Simulation summary

When Ba$_{2}$ZnSb$_{2}$ (110)/KYS$_{2}$ (0001) is calculated with r2SCAN+rVV10 with HSE06 band edges, the valence offset (film less substrate) is 2.18 eV and the conduction offset (film less substrate) is -0.46 eV. When tetragonal germanium dioxide (100)/lithium triborate (100) is calculated with r2SCAN+rVV10 with HSE06 band edges, the valence offset (film less substrate) is 0.62 eV and the conduction offset (film less substrate) is -4.05 eV.